First-principles data

ωB97M-V//r2SCAN+rVV10 run on ZrCl4 on bare alpha-Al2O3(1-102), molecular adsorption, coverage 0.82 nm⁻² (remark: not checked against measurements) finished: ΔE_ads (negative means binding) = -3.83 eV
r2SCAN+rVV10//rev-vdW-DF2 run on Hf(CH3)2Cp2 adsorbed on Si-terminated HfSi(210) (axes b < c < a) (remark: the same calculation in rev-vdW-DF2 missed its lab check) finished: binding energy to the surface (negative if bound) = -1.40 eV, formation energy, ΔE_form, using solid Hf, CH4 gas and H2 gas as references = 10.80 eV
ωB97M-V//r2SCAN+rVV10 run on HBr on OH/H-terminated AlN(10-10), one OH per top Al and one H per top N, molecular adsorption, coverage 1.08 nm⁻² (remark: not checked against measurements; the surface is metastable, as it has a lower form; at best metastable, as a reacted form is lower in r2SCAN+rVV10) finished: ΔE_ads (negative means binding) = -0.27 eV
rev-vdW-DF2//r2SCAN+rVV10 run on CF2 on clean anatase TiO2(001), molecular adsorption, coverage 0.78 nm⁻² (remark: not checked against measurements; the real surface's reconstruction is left out; the surface is metastable, as it has a lower form; at best metastable, as a reacted form is lower in r2SCAN+rVV10; a bond of the surface opens) finished: ΔE_ads (negative means binding) = -2.65 eV